Computed values

Sr₃TiMoO₇ in No. 107, -0.8% axial strain in the [100] direction by PET-OMat-S (machine-learned potential) -> ΔE vs. the undeformed cell 0.455 meV atom⁻¹, uniaxial stress σ (positive in tension) -1.380 GPa
cubic strontium titanium trioxide in No. 221, uniaxial [001] strain of +2%, laterally clamped by r2SCAN meta-GGA -> ΔE vs. the undeformed cell 4.558 meV atom⁻¹, uniaxial stress σ (positive in tension) 6.335 GPa
In₃GaN₄ in No. 6, +2.4% shear, axes [010] and [100] by r2SCAN meta-GGA -> ΔE vs. the undeformed cell 1.500 meV atom⁻¹, shear stress 1.372 GPa
CeNiSi2 in Cmcm, -2% biaxial strain in the (001) plane by MACE-MPA-0 (machine-learned potential) -> ΔE vs. the undeformed cell 9.381 meV atom⁻¹, avg. in-plane stress (+ = tension) -4.542 GPa
Li₂InPb in No. 225, (001) biaxial strain, ε = +3% by PET-MAD-S 1.6 (machine-learned potential) -> ΔE vs. the undeformed cell 4.145 meV atom⁻¹, avg. in-plane stress (+ = tension) 1.092 GPa
MgZnO₂ in No. 156, (0001) biaxial strain, ε = +2% by WC -> ΔE vs. the undeformed cell 5.240 meV atom⁻¹, avg. in-plane stress (+ = tension) 3.405 GPa
SiC in P3m1, +3.38% shear strain between [0001] and [1-100] by MACE-MPA-0 (machine-learned potential) -> ΔE vs. the undeformed cell 5.141 meV atom⁻¹, shear stress 4.625 GPa
2H-SiGe, +2.4% biaxial strain in (11-20), no Poisson relaxation by LAK -> ΔE vs. the undeformed cell 15.19 meV atom⁻¹, avg. in-plane stress (+ = tension) 4.391 GPa
PdSeS in No. 14, -1% axial strain in the [001] direction by r2SCAN+rVV10 -> ΔE vs. the undeformed cell 0.161 meV atom⁻¹, uniaxial stress σ (positive in tension) -0.255 GPa
Mg₄Se₃Te in No. 156, +1.6% axial strain in the [1-100] direction by DFT (PBEsol) -> ΔE vs. the undeformed cell 0.843 meV atom⁻¹, uniaxial stress σ (positive in tension) 0.626 GPa
10H-zinc monosulfide, (10-10) biaxial strain, ε = +3% by Stillinger-Weber (force field) -> ΔE vs. the undeformed cell 10.09 meV atom⁻¹, avg. in-plane stress (+ = tension) 2.804 GPa
Ti₄AgCu₃ in No. 38, (001) biaxial strain, ε = +1% by EAM (force field) (remark: doubtful: it relaxed to a cell whose proportions differ from the given one's by over 8%) -> ΔE vs. the undeformed cell 0.278 meV atom⁻¹, avg. in-plane stress (+ = tension) 0.306 GPa